Computed values

According to RPBE//rev-vdW-DF2, *MoO2Br2 → *MoOBr2 + *O on Mo(110) predosed with bromine to 3.6 atoms nm⁻² (slab area 1.12 × 10⁻¹⁴ cm² per cell) (remark: the layer rearranges into a higher form than its reference, and a lower one may exist) has an energy of the transition state relative to the gas-phase reactant of -1.80 eV and an energy of the transition state less that on the clean surface, both relative to the gas of 1.18 eV.
According to r²SCAN+rVV10//rev-vdW-DF2, the reaction Ru(acac)2(CO)2* → Ru(acac)2(CO)* + CO* on Ru(0001) precovered with 7.5 H per nm² (1.59 nm² cell, acac: acetylacetonate) (remark: the same calculation in rev-vdW-DF2 missed its lab check on clean surfaces' barriers; any barrier to entering the layer is left out) has an energy of the transition state relative to the gas-phase reactant of -3.06 eV.